Computed values

Crystal	Space group	System	Method	Remark	Result
Ca2AuGa	Fm-3m	-	WC	without LO-TO splitting	top zone-centre optical mode 202 cm⁻¹
Si4C3Ge	P-43m	at p = 8 GPa	MS2	-	average volume per atom 12.2 Å3/atom
LiCa2AsO	P4/mmm	-	MACE-MPA-0 (machine-learned potential)	-	bulk modulus B0 61 GPa
Hf2SnS4Se2	P-3m1	+5.4% shear strain between [0001] and [1-100]	DD-r2SCANH	-	calculated smallest valence-to-conduction band gap at the same k-point 1.999 eV
SrCu	R-3m	-	optB88-vdW	-	N(E) within ~0.2 eV of EF 0.546 states/eV per atom; average Fermi velocity 4.960 10⁵ m/s
SrNiSn2Si	I4mm	-	PET-OMat-S (machine-learned potential)	-	E_form -0.40 eV/atom
Cs3AgMoWO8	P3m1	-	DFT-PBEsol	without LO-TO splitting	top zone-centre optical mode 919 cm⁻¹
RbHgInF6	P312	-	DFT (r2SCAN)	-	calculated E_gap 3.62 eV
CaLaAlGaSi2	C2/m	-	PET-OMAD-S (machine-learned potential)	-	bulk modulus B0 65 GPa
BaLaScHfO6	R3	-	DFT (r2SCAN)	-	average volume per atom 15.2 Å3/atom
La2OCl	R-3m	-	DFT-PBEsol	without LO-TO splitting	top zone-centre optical mode 334 cm⁻¹
Cr7Ge	Pm-3	-	r2SCAN+SOC	-	average volume per atom 11.7 Å3/atom
CoPdAg2In	P3m1	+2.4% biaxial strain in the (0001) plane, other dimensions held	DFT-PBEsol	-	net magnetization 0.39 μ_B/atom
SnSi2	Imma	at 2 GPa	DFT (r2SCAN)	-	largest Sn–ligand distance in the first coordination shell 2.737 angstrom; volumetric strain -2.551 %
NiAuAl2	R3m	-	DFT (r2SCAN)	-	average volume per atom 14.8 Å3/atom
TiTaNi	Fmmm	-	DFT-PBEsol	-	bulk modulus B0 192 GPa
YGaI4	C2/m	-	vdW-DF3-opt1	-	average volume per atom 38.8 Å3/atom
MgCd2C3N6	C2/m	-	hybrid DFT (HSE06)	doubtful: it includes the strain energy of another functional's geometry	mixing energy relative to MgCN2 and CdCN2 in the R-3m structure 5.053 meV/atom
NaLi2As	R3m	-	DFT-PBEsol	doubtful	directional harmonic mean hole mass ⟨1/mh*⟩⁻¹ 0.227 m₀
In7P2As5	R3m	-	hybrid DFT (HSE06)	-	calculated E_gap 0.61 eV
InSiO3	P-31m	-	DFT-PBEsol	-	static dielectric constant κ 8.1
MgZnSSe	R3m	under biaxial strain of +3% in the (10-10) plane, other dimensions fixed	DFT-PBEsol	-	total energy per atom referenced to zero strain 16.55 meV/atom; direction-averaged in-plane stress σip (positive for tension) 3.692 GPa
B4NP2As	Pm	-	DFT-PBEsol	-	lowest optical phonon frequency at Γ (imaginary shown as negative) 154.4 cm⁻¹
In2Ga5AlAs8	P3m1	-	DFT (r2SCAN)	-	E_form -0.43 eV/atom
Zr4Ga2CN	P-3m1	-	DFT (r2SCAN)	-	average volume per atom 16.6 Å3/atom
CsRb5OTe2	Cm	-	DFT (r2SCAN)	-	average volume per atom 38.3 Å3/atom
Rh5Cu	P4/mmm	at 12 GPa	PET-OMat-S (machine-learned potential)	without LO-TO splitting	top zone-centre optical mode 271 cm⁻¹
RbLi2InBr5Cl	P1	at p = 4 GPa	DFT (r2SCAN)	-	average volume per atom 26.7 Å3/atom
YHfInAl	P4mm	-	DFT-PBEsol	-	bulk modulus B0 85 GPa
Pd4Ga	Cmmm	-	hybrid DFT (HSE06)	without LO-TO splitting	top zone-centre optical mode 235 cm⁻¹
Nb2O2IBr3	P1	+3% [010] uniaxial strain, lateral dimensions fixed	HSE06+D3(BJ)	-	calculated E_gap 1.70 eV
CsRbSrTe2O8	R3m	-	DFT (r2SCAN)	-	effective mass of electrons 0.51 m₀